Simulation summary

compound	symmetry	system	theory	remark	result
zeta-Nb₂O₅	-	substitutional hydrogen on the oxygen site (H_O), on the 8f site with 2 Nb neighbours at a mean 1.94 Å	r²SCAN	-	number of unpaired spins in charge state +1 0.0; number of unpaired spins in charge state 0 1
Si₂ON₂	Cmc2₁	aluminum at an interstitial site (Alᵢ)	r²SCAN	the spin is unsure; a lower state may be missing; the guest may have taken a host atom's site	number of unpaired spins in charge state 0 1; number of unpaired spins in charge state -1 0.0; Al site-projected magnetic moment inside the PAW augmentation sphere, defect charge 0 0.00 μB
α-Ga₂O₃	R3̄c	substitutional arsenic on the oxygen site (As_O)	r²SCAN	-	number of unpaired spins in charge state +5 0.0; number of unpaired spins in charge state +4 1; number of unpaired spins in charge state +3 0.0; number of unpaired spins in charge state +1 0.0; number of unpaired spins in charge state -1 0.0; As site-projected magnetic moment inside the PAW augmentation sphere, defect charge +4 0.35 μB
ZnInGaO4	R3m	vanadium (V, which isn't a vacancy) on Ga's site	r²SCAN	-	number of unpaired spins in charge state +2 0.0; number of unpaired spins in charge state +1 1; number of unpaired spins in charge state 0 2; V site-projected magnetic moment inside the PAW augmentation sphere, defect charge +1 0.97 μB; V site-projected magnetic moment inside the PAW augmentation sphere, defect charge 0 1.81 μB
wurtzite AlN	P6₃mc	tungsten at an interstitial site (Wᵢ)	r²SCAN	the spin is unsure; a lower state may be missing	number of unpaired spins in charge state +1 1; number of unpaired spins in charge state 0 0.0; W site-projected magnetic moment inside the PAW augmentation sphere, defect charge +1 0.71 μB
ordered Hf₀.₅Zr₀.₅O₂	P1̄	substitutional aluminum on the zirconium site (Al_Zr), an ordered alloy	r²SCAN	-	number of unpaired spins in charge state +1 0.0; number of unpaired spins in charge state 0 1; number of unpaired spins in charge state -1 0.0
2H-WS2	P63/mmc	B on W's site	r2SCAN+rVV10	the spin is unsure	number of unpaired spins in charge state 0 1; number of unpaired spins in charge state -2 1; B site-projected magnetic moment inside the PAW augmentation sphere, defect charge 0 0.00 μB; B site-projected magnetic moment inside the PAW augmentation sphere, defect charge -2 0.01 μB
monoclinic As₂Se₃	-	phosphorus at an interstitial site (Pᵢ)	r2SCAN+rVV10	the spin is unsure; a lower state may be missing	number of unpaired spins in charge state +3 0.0; number of unpaired spins in charge state +1 0.0; number of unpaired spins in charge state 0 1; number of unpaired spins in charge state -1 0.0; number of unpaired spins in charge state -3 0.0; P site-projected magnetic moment inside the PAW augmentation sphere, defect charge 0 0.03 μB